formula; space group; method; remark; result
dilithium 4,4'-biphenyldicarboxylate (Li2BPDC); -; r2SCAN+rVV10; -; "average net Bader charge per Li atom 0.91 e; average net Bader charge per H atom 0.07 e; average net Bader charge per C atom 0.22 e; average net Bader charge per O atom -1.35 e"
beta-rhenium(IV) oxide; -; DFT-HSE06; -; calculated minimum vertical gap between the valence and conduction bands 1.49 eV
NiIrPt2; Cmmm, orthorhombic; DFT-r2SCAN; -; "real permittivity ε′ at 633 nm -22; imaginary part of the relative permittivity at 633 nm 26"
Ce2SbBr2; P-3m1, trigonal; r2SCAN+rVV10; -; average volume per atom 34 Å3/atom
Sc4MgPdCu2; R-3m; DFT-r2SCAN; -; "Vzz(Mg) -0.71 ×10²¹ V/m²; EFG asymmetry parameter η at the Mg site 0.00; Mg quadrupolar coupling magnitude 3.44 MHz; highest nuclear quadrupole resonance frequency of magnesium 1.03 MHz; Vzz(Pd) 2.96 ×10²¹ V/m²; EFG asymmetry parameter η at the Pd site 0.00"
ScTiCo4Al2; P4/mmm; DFT-r2SCAN; -; "closest Co–Al contact distance 2.51 Å; closest Ti–Co contact distance 2.51 Å; closest Sc–Co contact distance 2.59 Å"
LiGaOS; Pmc2_1, orthorhombic; DFT-r2SCAN; -; heat of formation -1.7 eV atom⁻¹
Sr3CaNp2N6; C2/m; DFT-r2SCAN; -; energy separation to the next valence band of the same spin 0.00 eV
La2Ni4InAs3; P-4m2, tetragonal; DFT-r2SCAN; -; "In quadrupolar coupling magnitude 315 MHz; highest nuclear quadrupole resonance frequency of indium 52.5 MHz"
NaSmCoWO6; P21; r2SCAN+U; 4f levels left out; "convex hull distance ΔE_hull 0.0 meV per atom; density 7.24 g cm⁻³; μ_net without 4f moments 0.00 μB per formula unit"
Mg2Pd3Cu2; C2/m; DFT-r2SCAN; -; average volume per atom 14 Å3/atom
ScNiGa2; Cmcm, orthorhombic; DFT-r2SCAN; -; "dip position in the reflection spectrum 420 nm; reflectivity at the dip wavelength 43 %"
YPu5P6; C2/m, monoclinic; DFT-r2SCAN; -; average volume per atom 23 Å3/atom
Sr8PtAgAu2; P2/m; DFT-r2SCAN; -; "ωp 2.69 eV; RMS Fermi velocity 4.86 ×10⁵ m/s; figure of merit ρ0λ 34.5 ×10⁻¹⁶ Ω m²; lowest Drude plasma frequency 2.35 eV; highest plasma frequency ωp in any direction 2.88 eV; best-axis ρλ 30.1 ×10⁻¹⁶ Ω m²"
PuTcPH2; Cmcm, orthorhombic; DFT-r2SCAN; -; net magnetic moment μ 1.0 μB/atom
BaNi3V2O8(OH)2; R-3m; r2SCAN+U; -; maximum spin moment within an atomic sphere 1.67 μ_B
EuAl4S7; Pmn2_1, orthorhombic; DFT-r2SCAN; -; "mean Eu Bader volume 25.1 Å³; mean Al Bader volume 5.1 Å³; mean S Bader volume 33.3 Å³"
K2NiCr2Se6; C2/m, monoclinic; DFT-r2SCAN; -; "electron density-of-states effective mass 6.7 m0; effective density of states in the conduction band at 300 K 4.4e+20 cm^-3; separation between the lowest conduction band and the next one of the same spin 0.00 eV; hole mass 0.93 m0; density of states effective mass of holes 1.9 m0; VB effective density of states at 300 K 6.4e+19 cm^-3"
Hf4AlGe7; I-4m2; DFT-r2SCAN; -; Fermi-level DOS including spin-orbit effects 0.20 per eV per atom
ThTiPt4Al2; R-3m, rhombohedral; DFT-r2SCAN; -; average volume per atom 18 Å3/atom
Ag2NbV2S6; P-1, triclinic; DFT-r2SCAN; -; "effective mass of holes at an angle of 18° to [1−10] 1.1 m0; effective mass of holes at an angle of 17° to [01−1] 1.5 m0; effective mass of holes at an angle of 12° to [111] 1.7 m0"
CuC4N10H10Cl2; P-1, triclinic; r2SCAN+rVV10; -; avg. spin mag. moment per Cu (own + induced) 1 μ_B
Sb2(SO4)3 (antimonous sulfate); P2_1/c, monoclinic; r2SCAN shifted to the HSE06 gap; -; "long-wavelength limit of the optical refractive index n∞ 1.82; ε_inf 3.32; n(589 nm) 1.85; Δn(λ → ∞) 0.011; birefringence value (Δn) at λ = 589 nm 0.013; Abbe number 37"
MgGa2S4 (magnesium gallium sulfide); I-4, tetragonal; DFT-r2SCAN; -; "mean Mg Bader volume 6.4 Å³; mean Ga Bader volume 12.5 Å³; mean S Bader volume 31.0 Å³"